Co$_{4}$Sc$_{3}$P$_{4}$ (No. 71) by r2SCAN meta-GGA => DOS at E$_{F}$ 0.37 per eV per atom
ErMoB₃ (P2₁/m) by r2SCAN meta-GGA => ρλ along the worst axis 26.5 ×10⁻¹⁶ Ω m²
CsKPaCl6 (P-31c) by HSE06 hybrid DFT => calculated smallest direct gap 3.44 eV
Tl$_{2}$CsClF$_{2}$ (No. 11) by r2SCAN+rVV10 => average volume per atom 28.0 Å³ per atom
Nb$_{2}$CeRb$_{2}$O$_{7}$ (No. 63) by r2SCAN+U => per-atom electron population of the occupied Nb(4d) states 2.7, DOS-weighted average of E − E$_{F}$ over occupied Nb 4d states -6.44 eV, per-atom electron population of the occupied O(2p) states 4.9, DOS-weighted average of E − E$_{F}$ over occupied O 2p states -5.70 eV
RuLaBa$_{2}$O$_{6}$ (No. 12) by r2SCAN shifted to the HSE06 gap => refractive index in the long-wavelength limit 2.23, optical permittivity ε$_{opt}$ 4.99, index of refraction n for 589 nm light 2.35, birefringence in the long-wavelength limit 0.026, birefringence value (Δn) at λ = 589 nm 0.047, direct absorption onset at α = 1 μm⁻¹ 3.01 eV
Sc4Hf3TiN8 (R-3m) by r2SCAN meta-GGA => unscreened plasma frequency 5.47 eV, square root of the mean-square Fermi velocity 7.11 ×10⁵ m/s, ρ·λ 12.4 ×10⁻¹⁶ Ω m², ω$_{p}$,min 5.30 eV, largest principal plasma frequency 5.55 eV, best-axis ρλ 12.2 ×10⁻¹⁶ Ω m²
In$_{2}$TlBr$_{3}$ (No. 11) by r2SCAN+rVV10 => electron effective mass 0.33 mₑ
V3W (Fm-3m) by r2SCAN meta-GGA => unscreened plasma frequency 5.24 eV, square root of the mean-square Fermi velocity 3.49 ×10⁵ m/s, ρ·λ 7.08 ×10⁻¹⁶ Ω m²
OsSr$_{2}$LiO$_{6}$ (No. 225) by r2SCAN meta-GGA => Os spin moment magnitude (with SOC) 0.41 Bohr magnetons, total spin moment (SOC included) 0.92 μB per formula unit
C$_{5}$H$_{5}$N$_{6}$NaO (No. 14) by r2SCAN+rVV10 => elastic constant C$_{11}$ 63.1 GPa, elastic constant C$_{12}$ 13.5 GPa, elastic constant C$_{13}$ 7.4 GPa, elastic constant C$_{22}$ 65.8 GPa, elastic constant C$_{23}$ 6.3 GPa, elastic constant C$_{33}$ 24.1 GPa
Al$_{2}$La$_{2}$Ge$_{3}$ (No. 12) by r2SCAN meta-GGA => per-atom electron population of the occupied La(5d) states 2.1, DOS-weighted average of E − E$_{F}$ over occupied La 5d states -2.66 eV, per-atom electron population of the occupied La(4f) states 0.2, DOS-weighted average of E − E$_{F}$ over occupied La 4f states -1.80 eV, per-atom electron population of the occupied Al(3p) states 1.8, DOS-weighted average of E − E$_{F}$ over occupied Al 3p states -4.51 eV